Computed values

Within r2SCAN meta-GGA, an O atom (bonded to 1 In, 1 Ga and 1 Zn at 1.87 to 2.10 Å) in amorphous InGaZnO4 with a low mass density of 4.75 g cm⁻³ (defect-free, quenched sample 7) (remark: such values missed their lab check; a learned potential made the glass) is found to have a ¹⁷O quadrupolar coupling constant C_Q of 4.96 MHz and an EFG tensor asymmetry of 0.17.